DFT results

Task: estimate the phonons alone in r2SCAN, at 300 K result for Hf$_3$TlC$_2$ [P6$_3$/mmc].
Answer: r2SCAN electron mean free path at 300 K 13.0 nm

Q: What does r2SCAN+U give for Li$_3$MnF$_6$ [P1] (remark: the magnetic order is undecided)?
A: The maximum magnetic moment on an individual atom is 3.29 Bohr magnetons, the μ_0M_s is 0.47 T and the energy of the lowest non-ferromagnetic order relative to the ferromagnetic state is 0.0 meV per magnetic atom.